{"formula": "a free-standing (100) film of 5 cation layers cut from polar orthorhombic (Pca21) HfO2", "case": "polar axis c, bare", "xc": "r²SCAN+rVV10", "remark": "not checked against measurements", "γ_surf (mean of both faces) [J/m2]": 1.97, "energy measured from that of the bulk P21/c monoclinic structure [meV per cation]": 666.4, "bulk energy difference ΔE, parent phase minus monoclinic (P21/c) phase [meV per cation]": 44.8, "absolute difference in E_vac between the top and bottom surfaces [eV]": 0.01}